Computed values

We ran r2SCAN meta-GGA on the neutral V_Si defect (site 8 of 9) in SnGe4Si9 in R3m, No. 160 (42-atom host supercell) and found that its avg. 1NN radial relaxation around the defect (+ outward, − inward) is -0.559 Å and its maximum host-atom displacement is 2.123 Å.